VPbO2 (R-3m) (+2% uniaxial strain along [11-20]) was studied in SevenNet-l3i5 (machine-learned potential), where its volume per atom equals 15.6 Å^3/atom.
Within hybrid DFT (HSE06), 3C-silicon carbide (+4.5% biaxial strain in the (111) plane) is found to have a calculated min. direct gap of 5.240 eV. In experiments on unstrained SiC (3C, F-43m), the smallest direct gap is 6.0 eV (298 K).